Simulation summary

Ba3CaTi4O10 in #139 was studied in DFT (PBEsol), where its mass per unit volume equals 5.422 g/cm^3, its mean nearest-neighbour distance equals 2.126 angstrom, its a-axis length equals 5.548 angstrom, its lattice parameter c equals 15.99 angstrom and its average distance from the Ca site to its 12 nearest neighbors equals 2.797 angstrom.
CdZn4Se3Te2 in Cm (+0.8% biaxial strain in the (001) plane) was studied in DFT (PBEsol), where its electron band mass equals 0.07 m_e.